DFT results

Within rev-vdW-DF2, PbLa2I2 (R-3m) (-0.5% (001) biaxial strain) is found to have an elastic strain energy of 0.343 meV per atom and a mean in-plane stress σ∥ (positive = tensile) of -0.263 GPa.

Within PET-MAD-S 1.6 (machine-learned potential), Cu7MgS5Se3 (P3m1) (+1.5% (0001) biaxial strain) is found to have an elastic strain energy of 2.947 meV per atom and a mean in-plane stress σ∥ (positive = tensile) of 1.639 GPa.

Al2SeSCl2 (Pm) (+2.4% uniaxial strain along [010], other dimensions held) was studied in PET-OMAD-S+D3(BJ) (machine-learned potential), where its elastic strain energy equals 3.241 meV per atom and its uniaxial stress (+ tensile, − compressive) equals 1.794 GPa.

Within Stillinger-Weber (force field), ZnCd3SSe3 (P3m1) (ε_[1-100] = +1.5%, uniaxial) is found to have an elastic strain energy of 1.586 meV per atom and a uniaxial stress (+ tensile, − compressive) of 1.331 GPa.

YBO2Se (Cmc21) (+1.2% uniaxial strain along [010]) was studied in AM05, where its elastic strain energy equals 0.543 meV per atom and its uniaxial stress (+ tensile, − compressive) equals 0.743 GPa.

Within DFT (r2SCAN), CuSn2As3 (Cc) (+3% shear strain between [100] and [010]) is found to have an elastic strain energy of 2.526 meV per atom and a shearing stress (τ) of 1.052 GPa.

In4NP2As (Pm) (-1% (100) biaxial strain) was studied in SG4, where its elastic strain energy equals 2.193 meV per atom and its mean in-plane stress σ∥ (positive = tensile) equals -1.468 GPa.

Within PET-OMat-S (machine-learned potential), Ga5Mn2 (P4/mbm) (-3% (001) biaxial strain) is found to have an elastic strain energy of 24.06 meV per atom and a mean in-plane stress σ∥ (positive = tensile) of -9.064 GPa.

Within DFT (PBEsol), HfAg2S2Se (C2/m) (ε_[010] = -2%, uniaxial) is found to have an elastic strain energy of 1.775 meV per atom and a uniaxial stress (+ tensile, − compressive) of -1.292 GPa.

Within PET-MAD-S 1.6 (machine-learned potential), AlGa2BP3Sb (P3m1) (+1.5% (0001) biaxial strain) is found to have an elastic strain energy of 4.346 meV per atom and a mean in-plane stress σ∥ (positive = tensile) of 2.287 GPa.

Within DFT (PBEsol), tantalum pentoxide (C2/m) (ε_[100] = -1.2%, uniaxial) is found to have an elastic strain energy of 0.461 meV per atom and a uniaxial stress (+ tensile, − compressive) of -0.378 GPa.

K6OSe2 (P-3m1) (sheared by +1.5% between the [1-100] and [0001] axes) was studied in MACE-MPA-0 (machine-learned potential), where its elastic strain energy equals 0.269 meV per atom and its shearing stress (τ) equals 0.191 GPa.